{"compound": "monoclinic zirconia", "system": "Si incorporated on the Zr sublattice next to Al incorporated on the Zr sublattice, C1-symmetric defect with net charge -1", "method": "RPBE at r²SCAN's lattice", "⟨d(Si–O)⟩ (defect Si, 4 neighbors, 72-site cell, 1 k-point) [Å]": 1.671, "⟨d(Al–O)⟩ (defect Al, 2 neighbors, 72-site cell, 1 k-point) [Å]": 1.901}